Simulation summary

[r2SCAN meta-GGA] La3Ti2AlO9 in P4/mmm: volume = 11.8 Å³ per atom